Calculated properties

- gas-phase silylation TaCp(CO)4 + SiH4 → Ta(SiH3)(CO)4 + CpH: r²SCAN-D4 on a saddle from the learned potential OrbMol-v2 (remark: not checked against measurements; DFT didn't confirm this saddle) transition-state electronic energy relative to the separated reactants (singlet path) 340.8 kJ/mol